DFT results

## Na2Pd3O7 (space group C2/m)
DFT (r2SCAN) results
ΔH_f: -0.81 eV atom⁻¹

## Li2ThF6 (space group P321)
r2SCAN+rVV10 results
crystallographic density D_x: 6.09 g/cm^3
decomposition energy ΔE_d (compound minus competing phases): 40 meV/atom
cohesive energy per atom: 5.54 eV atom⁻¹